First-principles data

Calculations on the sodium arsenide (0001) surface (space group P6_3/mmc) (top layer Na, then NaAs, from the bulk band edges) with r²SCAN yield an electron affinity of 2.10 eV.

Calculations on the LiClO4·3H2O (11-20) surface (space group P6_3mc) (top layer a half layer of H, then a half layer of H and O, from the bulk band edges) with r2SCAN+rVV10 yield an ionization energy of 7.56 eV.